Simulation summary

When a Tc-for-Ga substitution in IGZO (space group P2/m, no. 10) (Ga and Zn ordered in rows, charge +3, spin 1/2, about Cs symmetry, nucleus: Ga with 4 O at 1.84 to 1.91 Å, 3.3 Å from the atom with the most spin) is calculated with PBEsol on HSE06 geometries (remark: the isotropic part lacks core polarization), the isotropic hyperfine parameter a(⁶⁹Ga) is 64.3 MHz and the ⁶⁹Ga anisotropic hyperfine parameter b (A∥ = a + 2b) is 2.77 MHz. We ran harmonic transition-state theory on RPBE//rev-vdW-DF2 on SiCl2CH3(ads) → SiClCH3(ads) + Cl(ads) on Si-terminated C54-phase TiSi2(111) and found that its base-10 logarithm of the forward reaction rate constant in s⁻¹ at 200 °C is 12.1, its base-10 logarithm of the forward reaction rate constant in s⁻¹ at 300 °C is 12.2, its base-10 logarithm of the forward reaction rate constant in s⁻¹ at 400 °C is 12.3 and its log10 of the reverse rate coefficient in s⁻¹ per surface site at 300 °C, for unit coverages of the reacting species is 12.2. When the gas-phase dissociation Ru(allyl)Br⁻ → RuBr⁻ + allyl is calculated with ωB97M-V//ωB97X-D3(BJ) (remark: not checked against measurements), the dissociation energy at 0 K is 3.41 eV. When a surface Ti atom (bonded to 5 C; 0.1 Å below the surface's top heavy atom; one of 13 alike) of clean (100) surface of TiC is calculated with PBEsol ΔSCF on r²SCAN+rVV10 geometries (remark: its lab check passed, but had no case like this), the Ti 2p3/2 chemical shift referenced to the substrate's own Ti 2p3/2 line is -0.18 eV. When gaseous ZrCl4(NCMe) (name: (acetonitrile)tetrachlorozirconium) is calculated with ωB97M-V without VV10//ωB97X-D3(BJ), the permanent electric dipole moment is 8.92 D. We ran HSE06 hybrid DFT on a Ru-for-Al substitution in ordered Ga0.125Al0.875N (space group Cm, no. 8) (ordered compound, not a random alloy, Wyckoff site 4b, 4 × N at d_avg = 1.89 Å) and found that its ZPL energy for hole capture by the 0 charge state is 2.72 eV, its structural relaxation energy after a defect of charge 0 captures a hole is 0.73 eV, its average phonon energy ⟨ħω⟩ for hole trapping at a defect of charge 0 is 81 meV, its Huang–Rhys factor (lower bound) for hole capture in the 0 charge state is 9.0, its ΔEb (classical, nonradiative hole capture, q = 0) is 1.36 eV and its vertical emission energy for radiative hole capture by the 0 state is 1.99 eV. We ran scalar-relativistic LDA on an isolated neutral F–Ga atom pair (spin treatment: unrestricted, state: lowest found) (remark: unlike r2SCAN's) and found that its difference between the numbers of majority- and minority-spin electrons at 0.8 Å is 0.00. When the gas-phase dissociative ionization e⁻ + InMe2(OiPr) → InMe(OiPr) + CH3⁺ + 2 e⁻ is calculated with r²SCAN-D4//ωB97X-D3(BJ) (remark: not checked against measurements), the reaction threshold energy from thermochemistry at 0 K is 12.47 eV. We ran r2SCAN meta-GGA on an O atom (bonded to 2 Ga and 1 Zn; 3.88 Å from the defect) at interstitial H (charge +1; as a hydroxyl; nearest metals Zn at 2.2 Å, Zn at 2.4 Å, Zn at 2.5 Å, Ga at 2.7 Å and Zn at 2.9 Å) in a-Ga-Zn-O (cation ratio Ga:Zn = 2:1) (remark: not checked against measurements; a learned potential made the glass; without the cell's charged background, about 0.2 eV higher per unit of positive charge; with the core hole its sign may differ) and found that its initial-state oxygen 1s core-electron binding energy minus its mean value in the film without defects is -0.06 eV and its O 1s binding energy shift in the initial-state approximation, relative to the same atom without the defect is 0.09 eV. We ran DFT-LDA on polar Pca2₁ Hf0.5Zr0.5O2 containing La on 12.5% of cation sites together with compensating O-site vacancies on 3.12% of O sites (stress-free, single Hf14Zr14La4O62 special quasirandom structure, collective polarization reversal through the Pbcm intermediate with oxygen crossing the cation planes) (remark: not checked against measurements; includes an atom's hop to another site) and found that its ferroelectric switching barrier is 172.9 meV per formula unit, its relative energy of the reversed state (initial state = 0, dopants not redistributed) is 52.6 meV per formula unit and its half of the polarisation reversal 2P_s along the c-axis is 74.8 μC/cm2. When SrRh2Ge2 (space group I4/mmm) (r2SCAN structure) is calculated with r²SCAN+SOC, the average carrier speed at the Fermi level is 7.01 ×10⁵ m/s. When O in an interstitial position in ordered Sc0.125Al0.875N (space group Cm, no. 8) (ordered alloy) is calculated with DD-RSH-CAM, the nearest-neighbour O–N distance, charge state +2 is 1.23 angstrom, the nearest-neighbour O–N distance, charge state +1 is 1.35 angstrom, the nearest-neighbour O–N distance, charge state 0 is 1.45 angstrom and the nearest-neighbour O–Al distance, charge state -2 is 1.81 angstrom. When one Cl atom filling a monovacancy 2.3 Å beneath the Pt(111) surface is calculated with rev-vdW-DF2 (remark: this method missed its lab check on pure metals), the E_sub (Cl from HCl(g) − ½H2(g), Pt to Pt(s)) is 3.03 eV and the E_seg (vs. equivalent site 4.6 Å deep, negative when this site is preferred) is -0.24 eV. We ran r2SCAN meta-GGA on an O atom (bonded to 4 Ga; 3.96 Å from the defect) at an O vacancy holding one H (charge +1; as H on metal; the missing O was bonded to 2 Ga and 1 Zn; nearest metals Ga at 1.9 Å, Ga at 2.0 Å, Ga at 3.2 Å, Ga at 3.3 Å and Zn at 3.5 Å) in a-Ga-Zn-O (cation ratio Ga:Zn = 5:1) (remark: such values missed their lab check; a learned potential made the glass) and found that its NQCC C_Q for ¹⁷O is -2.76 MHz and its asymmetry parameter η of the electric field gradient tensor is 0.85. We ran LAK on r²SCAN geometries on an In atom (neighbours O at 2.06, 2.13 and 2.17 Å; nearest metal Zn at 2.71 Å; 2.14 Å from the defect) with the most spin in its sphere at an O vacancy holding one H (charge 0; as H on metal; the missing O was bonded to 2 In, 1 Ga and 1 Zn; nearest metals Ga at 2.0 Å, In at 2.1 Å, In at 2.2 Å, Zn at 2.4 Å and In at 3.4 Å) in amorphous In-Ga-Zn oxide (In:Ga:Zn = 5:1:3) (remark: a learned potential made the glass; this form is never the stable one in HSE06) and found that its integrated s spin density within the atom's PAW sphere is 0.176 electrons, its p-electron spin moment of the atom within its PAW sphere is 0.114 electrons and its l = 2 spin population in the atom's PAW augmentation sphere is -0.009 electrons. We ran HSE06 on r²SCAN+rVV10 geometries on a free-standing (-111) slab of monoclinic (P21/c) ZrO2 with 3 cation layers (unpassivated) (remark: not checked against measurements; the k-mesh can miss a band edge) and found that its IP (average of both sides) is 7.54 eV, its χ (mean of both faces) is 2.35 eV and its calculated Eg (counting any surface states) is 5.19 eV. We ran ωB97M-V//ωB97X-D3(BJ) on the dissociative (e,2e) reaction of gas-phase TiCl2(NH2) leading to neutral TiCl(NH2) and the Cl⁺ ion (remark: not checked against measurements) and found that its reaction threshold energy from thermochemistry at 0 K is 17.76 eV. When L10 TiGa (space group P4/mmm, no. 123) (r2SCAN-relaxed structure) is calculated with LAK, the resistivity–mean free path product for transport along a, constant-λ approximation is 9.03 ×10⁻¹⁶ Ω m², the ρλ along the c axis at constant λ is 12.5 ×10⁻¹⁶ Ω m² and the resistivity-mean free path product ρλ in the constant-λ approximation (from the orientationally averaged conductivity) is 9.95 ×10⁻¹⁶ Ω m². We ran binary-encounter-Bethe (BEB) theory on Hartree-Fock orbitals with an ωB97M-V threshold on gaseous V(NEtMe)3 (name: tris(ethylmethylamido)vanadium) (remark: not checked against measurements; its ionization threshold is unsure; Hartree-Fock's electronic state may differ from DFT's) and found that its total electron-impact ionization cross section at 50 eV is 32.0 Å², its total electron-impact ionization cross section at 70 eV is 34.2 Å², its total electron-impact ionization cross section at 100 eV is 33.6 Å², its total electron-impact ionization cross section at 200 eV is 27.0 Å², its total electron-impact ionization cross section at 500 eV is 16.0 Å² and its total electron-impact ionization cross section at 1000 eV is 9.75 Å². When an In atom (neighbours O at 2.07, 2.14, 2.20, 2.21 and 2.27 Å; H at 1.83 Å; nearest metal In at 3.04 Å; 1.83 Å from the defect) at an O vacancy holding two H (charge 0; as two H on metals; the missing O was bonded to 3 In; nearest metals In at 1.9 Å, In at 2.1 Å, In at 2.1 Å, In at 3.7 Å and In at 3.7 Å) in a-In-Ga-O (cation ratio In:Ga = 3:1) is calculated with HSE06 ΔSCF on r²SCAN geometries (remark: not checked against measurements; a learned potential made the glass), the ΔEB(In 3d) with respect to the pristine-film In average is -0.39 eV. We ran transition-state theory on r²SCAN+rVV10 on the reaction PhSH → S* + C6H5* + H* (in which further bonds part too; PhSH = benzenethiol) on clean Ru(0001) (1.01 nm² supercell, gas pressure 10 Pa) (remark: this method missed its lab check on sticking probabilities; other bonds change too; with estimated vibrations) and found that its log10 of the net rate per site in s⁻¹ at 150 °C, ignoring competing reactions is 4.3, its log10 of the net rate per site in s⁻¹ at 250 °C, ignoring competing reactions is 4.3, its log10 of the net rate per site in s⁻¹ at 350 °C, ignoring competing reactions is 4.3 and its log10 of the net rate per site in s⁻¹ at 450 °C, ignoring competing reactions is 4.3. We ran r2SCAN meta-GGA on an additional O atom in a-WSi2 (mean of the supercells, without zero-point correction) (remark: not checked against measurements; the glass itself settled at a site, which makes this unsure; for H in metallic glasses such barriers are mostly above the measured ones; a learned potential made the glass) and found that its Ea,diff is 2.48 eV. We ran r²SCAN on r²SCAN+rVV10 geometries on a surface C atom (bonded to 4 C; 1.5 Å below the surface's top heavy atom; one of 8 alike) of bare diamond(100), with symmetric dimers (2×1) and found that its atoms-in-molecules (AIM) charge on C in the ground state is 0.00 e and its net Bader charge of the core-ionized carbon atom, core-hole charge included is -0.90 e. We ran ωB97M-V//ωB97X-D3(BJ) on gaseous SnCl(OMe2) (name: chloro(dimethyl ether)tin) (remark: not checked against measurements) and found that its adiabatic ionization energy is 6.04 eV. When a W-for-B substitution in boron nitride (space group F-43m, no. 216) (charge state +1, 2 unpaired electrons, free-carrier scattering neglected, defect concentration 1 × 10²⁰ cm⁻³) is calculated with PBEsol (partly with r²SCAN force constants) + T-matrix and Boltzmann transport (remark: the same calculation in r2SCAN missed its lab check on dopants that give free carriers; the defect's scattering is probably a little low; leaves out scattering by the defect's spin or reorientation; from a small supercell, whose images affect the defect strongly), the LTC at room temperature with a 20 nm boundary MFP is 57.3 W/(m·K), the LTC at room temperature with a 100 nm boundary MFP is 139 W/(m·K) and the LTC at room temperature with a 1000 nm boundary MFP is 234 W/(m·K). When the gas-phase dissociation Zn(NHMe) → Zn + NHMe is calculated with r²SCAN-D4//ωB97X-D3(BJ) (remark: not checked against measurements), the bond dissociation energy D_0 is 0.72 eV. We ran r2SCAN meta-GGA on interstitial H at the metastable form of the coincidence interface of C54 TiSi2(001) with N-terminated wurtzite AlN(000-1) (0.79 nm² per solute atom, 4:9 coincidence of surface unit cells, 0.1° in-plane rotation, strain in AlN of 2.5% and 1.9%, a-axis shortest and c-axis longest) (remark: not checked against measurements; an idealized interface, with no sites tried inside the AlN; the clean interface may be only metastable; the conductor would break within itself first) and found that its free surface segregation energy, bulk TiSi2 interstitial site → TiSi2 fracture surface (negative when surface-bound) is -0.95 eV. We ran detailed balance with unit sticking on rev-vdW-DF2 on HCN on Si-terminated NbSi2(10-12) (remark: this method missed its lab check on binding energies) and found that its log10 of the rate constant for desorption in s⁻¹ at 200 °C is -5.1, its log10 of the rate constant for desorption in s⁻¹ at 300 °C is -1.2 and its log10 of the rate constant for desorption in s⁻¹ at 400 °C is 1.6. When a Zn atom (bonded to 3 O; to 4 O without the defect; 1.85 Å from the defect) at an O vacancy (charge 0; the missing O was bonded to 4 Zn; nearest metals Zn at 1.5 Å, Zn at 1.8 Å, Zn at 2.0 Å, Zn at 2.4 Å and Zn at 3.2 Å) in a-In-Zn-O (cation ratio In:Zn = 1:5) is calculated with r2SCAN meta-GGA (remark: not checked against measurements; a learned potential made the glass; with the core hole its sign may differ), the initial-state zinc 1s core-electron binding energy minus its mean value in the film without defects is 0.54 eV and the Zn 1s binding energy shift in the initial-state approximation, relative to the same atom without the defect is 0.79 eV. When the reaction [C2H3O2]* + Ru(PhEt)(Et-chd) → [C2H3O2]Ru(PhEt)* + Et-chd (Ru(PhEt)(Et-chd) = (1-ethyl-1,4-cyclohexadiene)(ethylbenzene)ruthenium) at a full inhibitor layer of acetic acid (bound by AcOH + NH2* → C2H3O2* + NH3; 4.3 per nm²) on a-Si3N4 with an areal density of 4.3 per nm² for NH2 and 4.3 per nm² for NH (surface cell area 1.16 nm²) is calculated with rev-vdW-DF2//r²SCAN+rVV10 (remark: not checked against measurements; from a constrained structure, not a true saddle; its edge-sharing tetrahedra may be unusually reactive; one patch of a glass that a learned potential made; the products lie above the transition state; the slab has a lower form), the transition-state level, with the zero of energy at the separated reactants is 1.74 eV. We ran a mean-field microkinetic model on r²SCAN+rVV10//rev-vdW-DF2 (worse than guessing on published processes) on thermal ALD of Al3Ta on Al-terminated Al3Ta(110) from TaF5, then Al(CH3CH(CH2)CH3)3 (doses: 10 Pa for 2 s then 100 Pa for 10 s, with 5 s purges) (remark: this model missed its lab check; no growth of Al3Ta, with solid Ta2C favoured; that may be false, as this functional puts deposition too far uphill; the co-reactant alone keeps depositing its own metal) and found that its net Al GPC at 100 °C is 0.00 atoms/nm² and its net Ta GPC at 100 °C is 0.00 atoms/nm². We ran r2SCAN meta-GGA on interstitial Mg at the ⟨a+c⟩ mixed TD in gallium nitride (space group P6_3mc, no. 186) (Burgers vector b = 1/3⟨11-23⟩, ξ ∥ [0001], glide plane (1-100), most stable core structure found, defect spacing of 10.4 Å along the dislocation line) and found that its Mg nearest-neighbour distance at the dislocation core (q = 0) is 1.98 angstrom, its Löwdin Q(Mg), core site, charge state 0 is 1.65 e, its distance of the lowest-energy site from the dislocation core centre, charge state 0 is 3.9 angstrom and its excess Voronoi volume, in the undecorated dislocation core, of the lowest-energy site for defect charge 0 is 7.0 %.